Calculated properties

Crystal & Symmetry & Functional & D(E) averaged from about 0.4 eV below to about 0.4 eV above E$_F$ [states/eV per atom] \\
\hline
trigonal Ti$_3$V$_3$Al$_2$C$_4$ & P3m1 & DFT-PBE & 0.456 \\